Formula	Space group	Case	Method	Remark	Result
Hf3AlC	#63	-	r²SCAN	-	heat of formation -0.7 eV atom⁻¹
3C-Ag(100)/rhombohedral NaTlO2(10-14) junction	-	-	r2SCAN+rVV10	-	shortest nearest-neighbour distance across the interface 2.39 Å; interface dipole Δ 0.321 eV
P4/mcc TaTe4(100) on R-3m SrZrN2(10-14)	-	-	r2SCAN+rVV10	this method failed a lab check: work of separation	work of separation per unit area 0.571 J/m^2
bismutocolumbite (BiNbO4)	-	(0 1 0) facet	r²SCAN	-	surface energy per unit area 0.7 J/m^2
Li2ThPt2	R-3m	-	r²SCAN	-	crystallographic density D_x 11.47 g/cm3; ΔE vs. competing phases -23 meV/atom; crystal binding energy relative to isolated atoms 4.99 eV atom⁻¹; DOS at E_F 0.40 per eV per atom
I41md NbP(001) on I4/mmm CaO2(001)	-	-	r2SCAN+rVV10 with HSE06 band edges	this method failed a lab check: a barrier's change between two metals on one substrate	electron barrier height 4.31 eV; hole barrier height 0.799 eV
interface between ZrO2 and GaN	-	-	r²SCAN	a learned potential made the glass	insulator mass density ρ 5.26 g/cm3; electronic dielectric constant of the gate insulator 4.53
trigonal SnS2(0001)/rhombohedral Cs2O(0001) heterostructure	-	-	r2SCAN+rVV10 with HSE06 band edges	-	band offset VBM(SnS2) − VBM(Cs2O) -1.60 eV; band offset CBM(SnS2) − CBM(Cs2O) -1.58 eV
orthorhombic perovskite YScO3(001)/cubic NaCl(110) heterostructure, fit 3	-	-	r2SCAN+rVV10 with HSE06 band edges	-	band offset VBM(YScO3) − VBM(NaCl) 1.30 eV; band offset CBM(YScO3) − CBM(NaCl) 0.913 eV
GeS on HfNBr	-	-	HSE06 with r2SCAN's spin-orbit shift	-	calculated band gap E_g of HfNBr 2.97 eV; calculated band gap E_g of GeS 2.38 eV
fcc Cu(111)/orthorhombic Ba2PdF6(111) junction, fit 2	-	-	r2SCAN+rVV10	-	shortest nearest-neighbour distance across the interface 2.09 Å; interface dipole Δ 2.12 eV
monoclinic As2Te3(001)/cubic InP(111)A junction, fit 3	-	-	r2SCAN+rVV10	-	work of separation per unit area 0.800 J/m^2; shortest nearest-neighbour distance across the interface 2.34 Å; interface dipole Δ -0.180 eV
tetragonal InGaSb2(001) [zincblende (100)]/NaCl-type LiI(100) junction	-	-	r2SCAN+rVV10	-	work of separation per unit area 0.188 J/m^2; shortest nearest-neighbour distance across the interface 3.42 Å; interface dipole Δ 0.316 eV
tetragonal AuI(001)/polar orthorhombic ZrO2(110) junction	-	-	r2SCAN+rVV10	-	work of separation per unit area 0.377 J/m^2; shortest nearest-neighbour distance across the interface 2.99 Å; interface dipole Δ -0.246 eV
orthorhombic Ag2BaSnS4(001)/scheelite-type CaWO4(112) junction	-	-	r2SCAN+rVV10	-	work of separation per unit area 0.781 J/m^2; shortest nearest-neighbour distance across the interface 2.70 Å; interface dipole Δ 0.264 eV
F-43m CdS(111)A on R-3m Bi2Se3(0001)	-	-	r2SCAN+rVV10 with HSE06 band edges	-	band offset VBM(CdS) − VBM(Bi2Se3) 0.352 eV; band offset CBM(CdS) − CBM(Bi2Se3) 2.24 eV
orthorhombic Pd3Te2(010)/tetragonal Sr3Ti2O7(001) junction	-	-	r2SCAN+rVV10	this method failed a lab check: work of separation	work of separation per unit area 1.09 J/m^2
BaCdAsF	#129	-	r2SCAN+rVV10, without spin-orbit coupling, at 300 K	-	electron DOS mass 0.37 mₑ; valence-band DOS effective mass 2.44 mₑ
cubic Ir(110)/rhombohedral Ba3As2O8(01-12) junction	-	-	r2SCAN+rVV10	this method failed a lab check: work of separation	work of separation per unit area 1.04 J/m^2
I41/amd TbVO4(110) on P21/c Ba2TiO4(010)	-	-	r2SCAN+rVV10	-	work of separation per unit area 0.899 J/m^2; shortest nearest-neighbour distance across the interface 2.14 Å; interface dipole Δ 1.50 eV
M-NdNbO4(22-1)/cubic Ge(111) junction	-	-	r2SCAN+rVV10	-	work of separation per unit area 1.18 J/m^2; shortest nearest-neighbour distance across the interface 1.83 Å; interface dipole Δ -0.558 eV
ReO3-type ScF3(110)/cubic Ge(110) heterostructure	-	-	r2SCAN+rVV10 with HSE06 band edges	-	band offset VBM(ScF3) − VBM(Ge) -6.65 eV; band offset CBM(ScF3) − CBM(Ge) 1.47 eV
Ge/SiGe (Ge fraction 0.875) interface, pseudomorphic on Ge0.90625Sn0.09375(110)	-	-	HSE06 with spin–orbit coupling	-	band offset CBM(Si0.125Ge0.875) − CBM(Ge) -0.0358 eV; band offset VBM(Ge) − VBM(Si0.125Ge0.875) 0.0760 eV; calculated band gap E_g of Ge 0.442 eV; calculated band gap E_g of Si0.125Ge0.875 0.482 eV
cubic AgCl(100)/cubic K2Pt(111) heterostructure	-	-	r2SCAN+rVV10 with HSE06 band edges	-	band offset VBM(AgCl) − VBM(K2Pt) -2.07 eV; band offset CBM(AgCl) − CBM(K2Pt) -1.53 eV
hexagonal Mg(0001)/rutile-type RuO2(100) junction, fit 3	-	-	r2SCAN+rVV10	-	work of separation per unit area 4.18 J/m^2; shortest nearest-neighbour distance across the interface 1.90 Å; work function difference (Mg minus RuO2) -1.98 eV
rutile-type CoF2(101) covered by tetragonal FePt(101)	-	-	r2SCAN+rVV10 with HSE06 band edges	this method failed a lab check: a barrier's change between two metals on one substrate	electron barrier height 2.83 eV; hole barrier height 2.14 eV
face-centered cubic Au(100)/hexagonal CaIn2P2(0001) junction, fit 2	-	-	r2SCAN+rVV10	-	shortest nearest-neighbour distance across the interface 2.67 Å; interface dipole Δ 0.752 eV
orthorhombic SiS2(110)/rhombohedral CuGaO2(11-20) heterostructure	-	-	r2SCAN+rVV10 with HSE06 band edges	-	band offset VBM(SiS2) − VBM(CuGaO2) -1.99 eV; band offset CBM(SiS2) − CBM(CuGaO2) -0.558 eV
PbSnO3/YGa0.25In0.75O3 interface, pseudomorphic on PbSnO3(001)	-	-	a dielectric-dependent hybrid with spin–orbit coupling	this method failed a lab check: barrier for electrons	band offset CBM(YGa0.25In0.75O3) − CBM(PbSnO3) 1.19 eV
SiGe(110)–YGe interface	-	-	r2SCAN with HSE06 band edges	-	electron barrier height 0.727 eV; hole barrier height 0.308 eV
F-43m TaRuSb(100) on Fd-3m Si(100), fit 2	-	-	r2SCAN+rVV10	-	work of separation per unit area 2.67 J/m^2; shortest nearest-neighbour distance across the interface 2.39 Å; interface dipole Δ -0.860 eV
cubic Laves phase MgCu2(100)/face-centered cubic Th(100) junction	-	-	r2SCAN+rVV10	-	work of separation per unit area 2.64 J/m^2; shortest nearest-neighbour distance across the interface 2.75 Å; work function difference (MgCu2 minus Th) 0.691 eV